DFT results

amorphous oxide with a metal composition of In:Ga:Zn = 2:1:1, In atom (bonded to 6 O; 3.47 Å from the defect) at an O vacancy holding two H (charge 0; as two H on metals; the missing O was bonded to 1 In, 2 Ga and 1 Zn; nearest metals Ga at 1.7 Å, Zn at 1.8 Å, In at 2.2 Å, Ga at 3.1 Å and In at 3.7 Å); DFT (r2SCAN) (remark: such values missed their lab check, which had only other elements; a learned potential made the glass); QCC C_Q for In-115: 197 MHz; EFG asymmetry parameter η: 0.82
indium gallium oxide (amorphous, 1 In per 2 Ga), In atom (bonded to 6 O at 2.11 to 2.28 Å), quenched structure 6, no defects; LAK on r²SCAN geometries (remark: such values missed their lab check, which had only other elements; a learned potential made the glass); QCC C_Q for In-115: 181 MHz
amorphous In-Ga oxide (In:Ga = 3:1), In atom (bonded to 5 O at 2.05 to 2.24 Å), defect-free, quenched sample 7; LAK on r²SCAN geometries (remark: such values missed their lab check, which had only other elements; a learned potential made the glass); QCC C_Q for In-115: -264 MHz
In2O3 (amorphous), In atom (neighbours O at 2.05, 2.06, 2.19 and 2.48 Å; H at 1.82 Å; nearest metal In at 3.14 Å; 1.82 Å from the defect) at an O vacancy holding two H (charge +2; as one H on metal and a hydroxyl; the missing O was bonded to 4 In; nearest metals In at 2.0 Å, In at 2.3 Å, In at 2.4 Å, In at 2.9 Å and In at 4.0 Å); DFT (r2SCAN) (remark: such values missed their lab check, which had only other elements; a learned potential made the glass); QCC C_Q for In-115: -285 MHz; EFG asymmetry parameter η: 0.47
amorphous oxide with a metal composition of In:Ga:Zn = 2:1:3, In atom (bonded to 6 O at 2.08 to 2.35 Å), quenched structure 4, no defects; LAK on r²SCAN geometries (remark: such values missed their lab check, which had only other elements; a learned potential made the glass); QCC C_Q for In-115: 277 MHz
indium gallium oxide (amorphous, 2 In per 1 Ga), In atom (bonded to 6 O at 2.11 to 2.39 Å), quenched structure 8, no defects; r²SCAN with semicore states (remark: such values missed their lab check, which had only other elements; a learned potential made the glass); QCC C_Q for In-115: -221 MHz
amorphous In-Ga-Zn oxide (In:Ga:Zn = 1:1:2), In atom (bonded to 5 O; to 6 O without the defect; 2.30 Å from the defect) at an O vacancy (charge +2; the missing O was bonded to 4 In; nearest metals In at 2.3 Å, In at 2.4 Å, In at 2.4 Å, Zn at 2.8 Å and In at 3.3 Å); DFT (r2SCAN) (remark: such values missed their lab check, which had only other elements; a learned potential made the glass; includes a lasting rearrangement of the glass); QCC C_Q for In-115: -171 MHz; EFG asymmetry parameter η: 0.36
amorphous oxide with a metal composition of In:Ga:Zn = 3:1:1, In atom (bonded to 4 O and 1 H; to 6 O without the defect; 2.04 Å from the defect) at an O vacancy holding one H (charge +1; as H on metal; the missing O was bonded to 4 In; nearest metals In at 2.1 Å, In at 2.3 Å, In at 2.3 Å, In at 2.5 Å and In at 3.1 Å); LAK on r²SCAN geometries (remark: such values missed their lab check, which had only other elements; a learned potential made the glass); QCC C_Q for In-115: -156 MHz
amorphous oxide with a metal composition of In:Ga:Zn = 4:1:1, In atom (neighbours O at 2.12, 2.13, 2.14, 2.18 and 2.22 Å; nearest metal Ga at 3.15 Å; 2.54 Å from the defect) at interstitial H (charge +1; as a hydroxyl; nearest metals In at 2.5 Å, Zn at 2.5 Å, In at 2.6 Å, In at 2.8 Å and In at 3.0 Å); HSE06 on r²SCAN geometries (remark: such values missed their lab check, which had only other elements; a learned potential made the glass); QCC C_Q for In-115: 253 MHz; EFG asymmetry parameter η: 0.36
amorphous In-Zn oxide (In:Zn = 2:1), In atom (bonded to 5 O; 2.85 Å from the defect) at interstitial H (charge +1; as a hydroxyl; nearest metals Zn at 2.5 Å, In at 2.6 Å, In at 2.6 Å, Zn at 2.7 Å and In at 2.8 Å); LAK on r²SCAN geometries (remark: such values missed their lab check, which had only other elements; a learned potential made the glass); QCC C_Q for In-115: 75 MHz
indium zinc oxide (amorphous, 1 In per 2 Zn), In atom (bonded to 5 O and 1 H; to 5 O without the defect; 1.82 Å from the defect) at interstitial H (charge -1; as H on metal; nearest metals Zn at 1.6 Å, In at 1.8 Å, Zn at 2.4 Å, Zn at 2.9 Å and Zn at 3.1 Å); DFT (r2SCAN) (remark: such values missed their lab check, which had only other elements; a learned potential made the glass; usually not the lowest form at this charge); QCC C_Q for In-115: -278 MHz; EFG asymmetry parameter η: 0.80
amorphous In-Ga-Zn oxide (In:Ga:Zn = 2:1:2), In atom (bonded to 5 O; 3.28 Å from the defect) at interstitial H (charge +1; as a hydroxyl; nearest metals In at 2.6 Å, Zn at 2.7 Å, In at 2.7 Å, Ga at 2.7 Å and In at 3.0 Å); HSE06 on r²SCAN geometries (remark: such values missed their lab check, which had only other elements; a learned potential made the glass); QCC C_Q for In-115: -177 MHz